Computed values

## PtY$_{2}$P (Amm2)
BEEF-vdW results
density of states within about 0.2 eV of the Fermi level: 0.495 states/eV per atom
mean Fermi velocity: 3.959 10⁵ m/s

## RhIr$_{2}$Ru$_{3}$Mo$_{2}$ (Amm2)
optPBE-vdW results
density of states within about 0.2 eV of the Fermi level: 0.582 states/eV per atom

## CdPb$_{6}$Te$_{7}$ (I4/mmm)
DFT (r2SCAN) results
remark: without LO-TO splitting
top optical phonon: 133 cm⁻¹

## ZrBaSb$_{2}$O$_{8}$ (P$\bar{3}$m1), same cell size and shape as BaZrP$_{2}$O$_{8}$
PBEsol0 results
remark: without LO-TO splitting
top optical phonon: 1131 cm⁻¹

## Be$_{4}$CdS$_{2}$Se$_{3}$ (Imm2), uniaxial [010] strain of +3%, laterally clamped
r2SCAN+D4 results
calculated smallest direct gap: 2.660 eV

## PbSn$_{2}$Ta$_{3}$Se$_{6}$ (P$\bar{6}$2m)
DFT (PBEsol) results
volume: 23.2 Å³ per atom

## Co$_{2}$WTa$_{3}$ (Fmm2), biaxially strained by +0.75% in the (001) plane
hybrid DFT (HSE06) results
lowest optical phonon at the zone centre (negative if imaginary): 83.12 cm⁻¹

## BeK$_{2}$O$_{2}$ (I4/mmm)
DFT (r2SCAN) results
remark: doubtful
hole mass (harmonic mean over directions): 2.609 m_e

## Al$_{2}$InBP$_{4}$ (R3m)
PET-OMat-S (machine-learned potential) results
volume: 19.8 Å³ per atom

## AlAgCd$_{2}$Te$_{4}$ (I$\bar{4}$2m)
DFT (r2SCAN) results
elastic Debye temperature: 176.1 K

## Mg$_{2}$SrBa$_{2}$As$_{4}$ (C2/m)
DFT (r2SCAN) results
remark: without LO-TO splitting
top optical phonon: 274 cm⁻¹

## MgMn2HgTe4 (Pm)
HISS results
remark: not the ground state
net moment: 1.25 μB per atom